DFT results

| crystal | system | theory | remark | result |
|---|---|---|---|---|
| reaction Ti(CH3)2Cp2(g) + SiHCl3(g) + 5 H2(g) → TiSi(s) + 6 C2H4(g) + 3 HCl(g) | - | rev-vdW-DF2 | this method missed its lab check, putting depositions too far uphill | reaction energy (electronic) 3.34 eV; Gibbs free energy of reaction at 200 °C and 1 bar partial pressure of each gas 1.67 eV; Gibbs free energy of reaction at 300 °C and 1 bar partial pressure of each gas 1.23 eV; Gibbs free energy of reaction at 400 °C and 1 bar partial pressure of each gas 0.81 eV |
| Si3Ge (P-4m2) with Mg on 6.25% of the Ge sites (7.5×10²⁰ cm⁻³) | ordered alloy, periodic array of neutral dopants, at the undoped r2SCAN lattice, no spin-orbit coupling | DFT-r2SCAN | not checked against measurements; its carriers are neither clearly free nor bound; the valence band edge is ill-defined | calculated mean in-gap impurity-band position ⟨EIB⟩ − E_VBM 0.09 eV; calculated minimum energy E_min of the impurity-derived gap states (vs. VBM) -0.14 eV; calculated maximum energy of the in-gap impurity band (IB), referenced to Ev 0.28 eV; degree of filling of the impurity band in the forbidden gap 26 %; projection of the in-gap impurity band onto the Mg atom 4 %; contribution of the atoms neighboring Mg to the in-gap impurity band 28 % |
| Ga vacancy near the interface between HfO₂ and GaAs(110) | 3.3 Å into the GaAs from interface 2, the lower (110) face of GaAs against HfO2, at a site bonded to 4 As, Fermi level at the VBM of GaAs, against α-Ga | DFT-r2SCAN | one site in one model; the defect moves or rebonds away from this site; not converged with the cell's size; not checked against measurements | formation energy of the +3 charge state 3.36 eV |
| AlCpCl adsorbed on Al-terminated NiAl(100) | - | optB88-vdW//rev-vdW-DF2 | the same calculation in rev-vdW-DF2 missed its lab check; an adsorbate's ring lies on the surface, and has nearly left its metal | formation energy relative to Al(s), CH₄(g), HCl(g) and H₂(g) 1.98 eV |
| α-quartz silicon dioxide | zirconium–vacancy complex (Zr_Si–v_O), spin magnetic moments of 1 and 0 μB in charge states +1 and 0, respectively | HISS + one-dimensional multiphonon theory with HSE06 coupling | one charge is never the lowest (negative U); such values missed their lab check badly, and real capture can be far faster | direct NMP hole capture cross section, 300 K, charge state 0 3.1e-21 cm² |
| amorphous multicomponent oxide with In, Ga and Zn cations in a mole ratio of 3:2:1 | In atom (bonded to 6 O; 3.70 Å from the defect) at an O vacancy (charge +2; the missing O was bonded to 2 In, 1 Ga and 1 Zn; nearest metals Ga at 2.0 Å, In at 2.1 Å, Zn at 2.2 Å, In at 2.2 Å and In at 3.4 Å) | HSE06 on r²SCAN geometries | such values missed their lab check, which had only other elements; a learned potential made the glass | ¹¹⁵In quadrupole coupling C_Q (eQV_zz/h) 254 MHz |
| Ti_5 on Si(111):CH₃, one CH₃ per outermost Si atom | minimum-energy configuration found, non-reacted with the surface | DFT-PBEsol | the same calculation in r2SCAN+rVV10 missed its lab check; may include a change of the surface itself; includes a change of depth between the clusters; rests on an intact structure that is metastable against reacting with the surface | fragmentation energy into adsorbed clusters of 3 and 2 atoms 2.79 eV |
| [Zr(C₉H₆NO)(OH)₃(H₂O)] dissolved in water | distorted octahedral, singlet, ligand bound by 1 phenolic O and 1 ring N; ligand, in any protonation state: 8-hydroxyquinolinate | ωB97M-V/SMD//B3LYP-D4 with no outer waters | - | IAO charge on Zr 1.69 e; intrinsic atomic orbital charge on the 8-hydroxyquinolinate ligand -0.42 e; net IAO charge on the coordinated water molecule 0.16 e; average net charge per OH⁻ ligand from IAO population analysis -0.47 e; IAO charge on the most positive H 0.435 e |
| amorphous multicomponent oxide with In, Ga and Zn cations in a mole ratio of 1:4:1 | Zn atom (bonded to 4 O; 3.13 Å from the defect) at an O vacancy holding one H (charge +1; as H on metal; the missing O was bonded to 1 In, 1 Ga and 1 Zn; nearest metals Ga at 2.1 Å, Zn at 2.1 Å, In at 2.7 Å, Ga at 2.7 Å and Zn at 3.1 Å) | LAK on r²SCAN geometries | such values missed their lab check; a learned potential made the glass | C_Q(⁶⁷Zn) -18.3 MHz |
| monoclinic zirconium oxide | substitutional ruthenium on the zirconium site, charge +2, spin 1, about C1 symmetry, nucleus: O with 1 Ru at 2.01 Å and 3 Zr at 2.21 to 2.34 Å, 2.01 Å from the atom with the most spin | DD-PBE0 on HSE06 geometries | the ground state is unsure | isotropic hyperfine parameter a for ¹⁷O -2.72 MHz; ¹⁷O anisotropic HFCC A_aniso (A∥ = A_iso + 2A_aniso) 4.53 MHz; ¹⁷O quadrupolar coupling constant CQ -6.73 MHz; site spin magnetisation (Voronoi-cell integration) 0.051 electrons |
| aqueous [Ti(H3SiO4)(H2O)5]²⁺ | octahedral, doublet, ligand bound by 1 O, protonated at O ×3; ligand, in any protonation state: silicate | ωB97M-V/SMD//B3LYP-D4 with 12 explicit outer waters | - | net IAO charge on the outer-sphere waters 0.79 e |
| sapphire (aluminium oxide) | substitutional vanadium on the aluminum site, charge -1, spin 3/2, about C3 symmetry, nucleus: Al with 6 O at 1.81 to 1.98 Å, 3.52 Å from the atom with the most spin, mean of 3 alike | DFT-HSE06 | - | ²⁷Al CQ -3.78 MHz; asymmetry parameter of the electric-field-gradient (EFG) tensor 0.67; site spin magnetisation (Voronoi-cell integration) 0.002 electrons; atomic s spin population ρs (PAW sphere) 0.001 electrons; p contribution to the site's PAW-sphere spin magnetisation 0.001 electrons |
| anosovite-type tantalum(V) nitride | substitutional scandium on the tantalum site, Wyckoff position 4c, coordinated by 6 N at an average distance of 2.08 Å | DFT-r2SCAN | - | shortest Sc–N separation, defect charge +3 2.09 Å; distance of the Sc atom from the lattice site, charge +3 0.28 Å; shortest Sc–N separation, defect charge +2 2.12 Å; distance of the Sc atom from the lattice site, charge +2 0.15 Å |
| beta-gallia | interstitial aluminum, net charge +3 e | DFT-PBEsol | - | d(Al–O) for the 5th–6th nearest O atoms 2.15 Å; radial spring constant between aluminum and the 5th to 6th closest oxygen atoms -1.6 eV/Å²; nearest-neighbor Al–Ga distance 2.51 Å; Al–Ga stretching force constant for the nearest Ga atom 7.6 eV/Å² |
| amorphous In₂O₃ network | reaction In-O + NH3 → In-NH2 + H-O of one molecule with one In-O bond, for a single typical 2.24 Å bond, target In 6-fold coordinated by O, leaving O 4-fold by In at 99°, 100° and 103° to the bond | r²SCAN+rVV10 | a learned potential made the glass; other bonds change too; includes a lasting rearrangement of the glass | change in zero-point energy on forming the prereaction complex from the gas-phase molecule and the empty glass 0.13 eV |
| aqueous cleavage of the Si-O bond of Si(OH)3-OPO(OH)2 (a cluster model of phosphosilicate glass) by OH⁻ with N(CH3)4⁺ | 3 additional explicit water molecules, 1 M preassociated etchant, associative pathway | r²SCAN-D4/SMD//B3LYP-D4 | this method missed its lab check | free energy of the pre-reaction complex with respect to the isolated reactants at 25 °C -105.3 kJ mol⁻¹; free energy of TS1 (Si–O formation with H transfer) relative to the isolated reactants at 25 °C -58.8 kJ mol⁻¹; free energy of the adduct intermediate relative to the isolated reactants at 25 °C -61.8 kJ mol⁻¹; ΔG_TS2 relative to the free reactants (Si-O breaking, T = 25 °C) -53.2 kJ mol⁻¹; G(product complex) − G(separated reactants) at 25 °C -104.6 kJ mol⁻¹ |